DFT results

crystal; symmetry; case; functional; result
La₃P₂S; P3̄m1; -; r²SCAN+rVV10+SOC; density of states within about 0.2 eV of the Fermi level 0.296 states/eV per atom
AlB3Sb4; R3m; -; SCAN+rVV10; density of states within about 0.2 eV of the Fermi level 0.100 states/eV per atom
Ta₄GaInC₂; P6̄m2; -; DFT (PBEsol); "density of states within about 0.2 eV of the Fermi level 0.396 states/eV per atom; shear modulus (Hill average) 117.9 GPa; Young's modulus (Hill average) 295.9 GPa; elastic constant C11 345.6 GPa; elastic constant C12 103.3 GPa; elastic constant C13 148.2 GPa"
LaAuGa₂; R3̄m; -1.5% biaxial strain in the (0001) plane; AM05; "density of states within about 0.2 eV of the Fermi level 0.493 states/eV per atom; mean Fermi velocity 5.364 10⁵ m/s; energy relative to the unstrained cell 5.489 meV/atom; mean in-plane stress, positive in tension -2.670 GPa"
Sc2TeSe; P-6m2; +4.5% uniaxial strain along [0001], other dimensions held; rSCAN; "density of states within about 0.2 eV of the Fermi level 0.760 states/eV per atom; mean Fermi velocity 2.886 10⁵ m/s; energy relative to the unstrained cell 18.09 meV/atom; uniaxial stress, positive in tension 5.500 GPa"
Ba₂Ir₂Zn; Immm; -; DFT-LDA; density of states within about 0.2 eV of the Fermi level 0.778 states/eV per atom
InAlPSb; R3m; -; DFT (r2SCAN); density of states within about 0.2 eV of the Fermi level 0.025 states/eV per atom
Fe₂Ni₂Al; R3̄m; -; HISS; "density of states within about 0.2 eV of the Fermi level 0.323 states/eV per atom; spin polarisation near the Fermi level -23.56 %; largest spin moment on one atom 3.246 μB"
Nb₂TaMo₂; I4/mmm; -; DFT (PBEsol); "density of states within about 0.2 eV of the Fermi level 0.768 states/eV per atom; shear modulus (Hill average) 80.35 GPa; Young's modulus (Hill average) 215.3 GPa; elastic constant C11 369.8 GPa; elastic constant C12 160.8 GPa; elastic constant C13 155.6 GPa"
Si4GeSn3; R3; -; LAK; density of states within about 0.2 eV of the Fermi level 0.221 states/eV per atom
BaLi₃; Pmmm; -; LDA+SOC; "density of states within about 0.2 eV of the Fermi level 0.738 states/eV per atom; mean Fermi velocity 3.787 10⁵ m/s"
TiTaNbIr; F4̄3m; -; PBEsol+SOC; "density of states within about 0.2 eV of the Fermi level 0.742 states/eV per atom; mean Fermi velocity 3.609 10⁵ m/s"
NiAlGe; F-43m; at 8 GPa; DFT (PBEsol); "density of states within about 0.2 eV of the Fermi level 0.323 states/eV per atom; mean Fermi velocity 9.257 10⁵ m/s"
TaWSe₃Te; P3m1; +1.5% biaxial strain in the (0001) plane; TASK; density of states within about 0.2 eV of the Fermi level 0.422 states/eV per atom
Re₃Si₄; I4/mmm; at 8 GPa; DFT (r2SCAN); density of states within about 0.2 eV of the Fermi level 0.366 states/eV per atom
Ta₅Rh; P4/mmm; +1% biaxial strain in the (001) plane; DFT-LDA; density of states within about 0.2 eV of the Fermi level 0.832 states/eV per atom
Ir₃Zn; Pmmm; -; BEEF-vdW; "density of states within about 0.2 eV of the Fermi level 0.916 states/eV per atom; mean Fermi velocity 3.480 10⁵ m/s; Drude plasma energy (mean over directions) 5.332 eV; resistivity times mean free path, ρλ (mean over directions) 8.125 10⁻¹⁶ Ω m²"
ZnTi2Mo; P4/mmm; -; DFT (r2SCAN); "density of states within about 0.2 eV of the Fermi level 0.912 states/eV per atom; mean Fermi velocity 3.310 10⁵ m/s; Drude plasma energy (mean over directions) 4.519 eV; Drude plasma energy (in the basal plane) 4.769 eV; resistivity times mean free path, ρλ (mean over directions) 9.494 10⁻¹⁶ Ω m²; resistivity times mean free path, ρλ (in the basal plane) 8.514 10⁻¹⁶ Ω m²"
Ti₆IrBi; Pm3̄; -; DFT (PBEsol); "density of states within about 0.2 eV of the Fermi level 1.089 states/eV per atom; shear modulus (Hill average) 51.93 GPa; Young's modulus (Hill average) 139.3 GPa; elastic constant C11 237.1 GPa; elastic constant C12 100.5 GPa; elastic constant C44 43.17 GPa"
Sr₂RuGa; R3m; at 3 GPa; hybrid DFT (HSE06); "density of states within about 0.2 eV of the Fermi level 0.692 states/eV per atom; mean Fermi velocity 4.270 10⁵ m/s"
ZrGa₂; P6/mmm; -; hybrid DFT (HSE06); density of states within about 0.2 eV of the Fermi level 0.163 states/eV per atom
ordered Sr₀.₅Ca₀.₅Ag; P4/mmm; -; optB88-vdW; "density of states within about 0.2 eV of the Fermi level 0.763 states/eV per atom; Drude plasma energy (mean over directions) 5.574 eV; Drude plasma energy (in the basal plane) 5.555 eV; Drude plasma energy (along c) 5.611 eV; resistivity times mean free path, ρλ (mean over directions) 11.25 10⁻¹⁶ Ω m²; resistivity times mean free path, ρλ (in the basal plane) 10.99 10⁻¹⁶ Ω m²"
CaOsPtSi₂; I4̄m2; -; optB86b-vdW; density of states within about 0.2 eV of the Fermi level 0.310 states/eV per atom
Ru3Ir2Ag; P3m1; -; optB88-vdW; density of states within about 0.2 eV of the Fermi level 1.038 states/eV per atom
RaN₂; C2/c; -; HSEsol; density of states within about 0.2 eV of the Fermi level 0.427 states/eV per atom
Ta2NbWRu2; Cmmm; -; hybrid DFT (HSE06); "density of states within about 0.2 eV of the Fermi level 0.383 states/eV per atom; shear modulus (Hill average) 131.1 GPa; Young's modulus (Hill average) 339.0 GPa; Poisson's ratio (Hill average) 0.293; longitudinal speed of sound in a polycrystal 5.536 km/s; transverse speed of sound in a polycrystal 2.997 km/s"
Nb₄CN; Cmmm; on the lattice of Hf4CN; hybrid DFT (HSE06); density of states within about 0.2 eV of the Fermi level 0.614 states/eV per atom
SnSi4C; Imm2; at 4 GPa; DFT (r2SCAN); density of states within about 0.2 eV of the Fermi level 0.136 states/eV per atom
NiAg2Si; I4/mmm; -; DFT (PBEsol); "density of states within about 0.2 eV of the Fermi level 0.429 states/eV per atom; mean Fermi velocity 6.532 10⁵ m/s"
TiMo₃; Immm; -; hybrid DFT (HSE06); "density of states within about 0.2 eV of the Fermi level 0.448 states/eV per atom; mean Fermi velocity 6.168 10⁵ m/s"
TaAu₂Cu; P4/mmm; -; AM05; "density of states within about 0.2 eV of the Fermi level 0.496 states/eV per atom; mean Fermi velocity 6.813 10⁵ m/s"
TiIrCuAl; F4̄3m; -; DFT (r2SCAN); "density of states within about 0.2 eV of the Fermi level 0.779 states/eV per atom; mean Fermi velocity 2.977 10⁵ m/s; Drude plasma energy (mean over directions) 3.915 eV; resistivity times mean free path, ρλ (mean over directions) 10.62 10⁻¹⁶ Ω m²"